DFT results

SrY2ThTe6 (C2/m) by r²SCAN+rVV10 => density 5.68 g/cm³, energy above competing phases 46 meV/atom, cohesive energy 4.83 eV/atom
monoclinic Ga$_{16}$In$_7$BiN$_{24}$ (Pm) by HSE => density 6.70 g/cm³
CaCu5-type Cu$_5$La by r²SCAN => density 8.13 g/cm³, energy above competing phases -13 meV/atom, cohesive energy 4.04 eV/atom, states at Fermi level 0.62 per eV per atom
Sr3Rh8O16 (Pmm2) by r²SCAN => density 5.99 g/cm³, energy above competing phases 31 meV/atom, cohesive energy 4.93 eV/atom
orthorhombic Al$_2$Li$_2$SiAs$_4$ (Pnma) by r²SCAN => density 3.53 g/cm³, energy above competing phases 49 meV/atom, cohesive energy 3.47 eV/atom
monoclinic SnYI$_5$ (C2/m) by r²SCAN => density 4.40 g/cm³, energy above competing phases 2 meV/atom, cohesive energy 3.12 eV/atom
hexagonal Ga$_5$ZnPt$_6$ (P-62m) by GGA-PBEsol => density 13.22 g/cm³, energy above competing phases 60 meV/atom, states at Fermi level 0.30 per eV per atom
FeMoN2 (P63mc) by r²SCAN => density 7.70 g/cm³, energy above competing phases -10 meV/atom, cohesive energy 5.37 eV/atom, states at Fermi level 0.08 per eV per atom
tetragonal AgBa$_4$AsSe$_2$ (P4/mmm) by r²SCAN+rVV10 => density 5.01 g/cm³, energy above competing phases 154 meV/atom, cohesive energy 4.08 eV/atom, states at Fermi level 0.10 per eV per atom
monoclinic HfSc$_5$N$_4$ (C2/m) by r²SCAN => density 5.46 g/cm³, energy above competing phases 55 meV/atom, cohesive energy 6.27 eV/atom, states at Fermi level 0.33 per eV per atom
trigonal tantalum carbosulfide (Ta$_2$CS$_2$) (P-3c1) by r²SCAN+rVV10 => density 8.86 g/cm³, energy above competing phases 22 meV/atom, cohesive energy 7.18 eV/atom, states at Fermi level 0.27 per eV per atom
MgTe (Pa-3) by r²SCAN+rVV10 => density 4.11 g/cm³, energy above competing phases 83 meV/atom, cohesive energy 3.11 eV/atom [lab value: MgTe (phase not stated): cohesive energy 132 kcal/mol (four-coordinate structure); MgTe (wurtzite, P63mc): density 3.85 g/cm³]